Calculated properties

Task: estimate the r²SCAN result for Y4Cu2Cd3 [P2/m].
Answer: modulus of rigidity 26 GPa and elastic modulus 68 GPa